r2SCAN ΔSCF on r2SCAN+rVV10 geometries run on hydroxylated w-ZnO(0001) with a bridging OH coverage of 5.6 nm⁻², surface Zn atom (bonded to 4 O; 1.3 Å below the adsorbate-free surface's top heavy atom; one of 2 alike) beside the adsorbed product of the step O-ZnEt* + N2O → O-Zn(OEt)* + N2 (earlier: ZnEt2 binds at O-H and loses Et as C2H6), 0.92 nm⁻² coverage (remark: its lab check passed, but had no case like this; the slab has an unscreened polarization field; the product may have lower forms) finished: final-state (screening) contribution to the Zn 2p3/2 binding energy shift from the substrate line = 0.12 eV